B2AsSb (R3m), [1-100] axis strained by +3%, remaining dimensions unchanged | DFT (LDA) | computed band gap: 0.5 eV
ZrTi2NbGe2 (P4mm) | DFT (r2SCAN) | bulk resistivity × MFP, c direction: 24.61 10⁻¹⁶ Ω m²
ordered Mg0.25Cd0.25Zn0.5Se (I-42m) | DFT (PBEsol) | average volume per atom: 25 Å3/atom
ReSTe (P-6m2) | rVV10 | wavenumber of the lowest-lying optical phonon at the Brillouin zone centre (negative if imaginary): 22.27 cm⁻¹
ordered SrCuGe0.5Si0.5 (P4mm) | DFT (r2SCAN) | electronic DOS in a window of about ±0.2 eV centered on the Fermi energy: 0.455 states/eV per atom | direction-averaged Drude plasma frequency: 4.032 eV | intraband plasma energy for polarisation parallel to the basal plane: 4.831 eV | free-carrier plasma energy in the c direction: 1.446 eV | orientationally averaged ρλ figure of merit: 17.03 10⁻¹⁶ Ω m² | ρ0λ within the basal plane: 11.93 10⁻¹⁶ Ω m²
ZrV3P2 (I4mm) | LAK (remark: doubtful: it includes the strain energy of another functional's geometry) | heat of formation: -0.9 eV per atom
NbRh (P4/mmm), shear strain of +2.4% between the [100] and [001] directions | hybrid DFT (HSE06) | computed band gap: 0.0 eV; vs measured: unstrained NbRh (L1_0, P4/mmm): band gap = 0 eV (a metal, no gap)
Zr2PdN (R-3m) | TM | heat of formation: -1.1 eV per atom
Hf2IrSi2 (Immm) | DFT (r2SCAN) (remark: without LO-TO splitting) | top zone-centre optical mode: 464 cm⁻¹
AgF2H (P6_3/mmc) | DFT (r2SCAN) | εs: 11
CuSiPS (R3m) | hybrid DFT (HSE06) | conduction-band effective mass: 0.32 m0
InAl2NP2 (I-4m2), -3% [001] uniaxial strain | WC | elastic strain energy: 3.008 meV per atom | σ (uniaxial, tension positive): -1.722 GPa